Calculated properties

r2SCAN gives As2Se3 (arsenic triselenide) in R-3m, #166 a net magnetic moment of 0.0 μB/atom. r2SCAN predicts that Li2PtP in F-43m has a net magnetic moment of 0.0 μB/atom. r2SCAN+rVV10 predicts that Cs2CrCl6 in I4/mmm, #139 (remark: the magnetic order is undecided) has a net magnetic moment of 0.0 μB/atom. r2SCAN predicts that MgSn2WO6 in R3, #146 has a net magnetic moment of 0.0 μB/atom. r2SCAN+rVV10 gives CaAs2 in I4/mmm, #139 a net magnetic moment of 0.0 μB/atom. r2SCAN+rVV10 gives Zr2SiAsTe2 in Pccm a net magnetic moment of 0.0 μB/atom. r2SCAN predicts that KTe2O6 in C2/m, #12 has a net magnetic moment of 0.0 μB/atom. r2SCAN predicts that LiRhPdGe in Pnma, #62 has a net magnetic moment of 0.0 μB/atom.